With r2SCAN+SOC, we obtain for MoRu [R-3m] (on the lattice of MoAg) a density of states within about 0.2 eV of the Fermi energy of 1.184 states/eV per atom. Calculations on YPo [No. 194] with HSE06 yield a bulk modulus of 57 GPa.